| compound | space group | case | method | result |
|---|---|---|---|---|
| TaVW4 | P4/mmm, no. 123 | neutral W-site vacancy (next to 4 Ta, 1 V and 9 W), 24-atom cell | DFT-PBEsol | density of states within about 0.4 eV of the Fermi level 0.636 states/eV per atom |
| PtB | I4/mmm | - | DFT-PBEsol | energy of formation -0.2 eV per atom |
| H4IN phase III | - | substitutional Br on the I site, 1 in 8 | r²SCAN+D3(BJ) | lattice constant a 6.038 Å; lattice constant c 4.316 Å; mean distance from the doped site to its 4 nearest neighbours 2.428 Å; change in volume per atom -1.889 % |
| (110) NiSc3Zn2 surface | P4/mmm, no. 123 | 6.8 Å film | DFT-r2SCAN | mean distance to the nearest neighbour 2.730 Å; distance between the film's outermost nuclei 4.748 Å; shortest distance between two atoms 2.517 Å |